harmonic transition-state theory on r2SCAN+rVV10//rev-vdW-DF2 gives the NH3* + Cl* -> NH2* + HCl* step on the Si-terminated C54-TiSi2(111) slab (remark: the same calculation in rev-vdW-DF2 missed its lab check on barriers) a log10 of the forward rate coefficient in s⁻¹ per surface site at 200 °C, for unit coverages of the reactants of 2.7, a log10 of the forward rate coefficient in s⁻¹ per surface site at 300 °C, for unit coverages of the reactants of 4.5, a log10 of the forward rate coefficient in s⁻¹ per surface site at 400 °C, for unit coverages of the reactants of 5.7 and a log10 kb (s⁻¹ per site, unit coverages) at 300 °C of 9.0.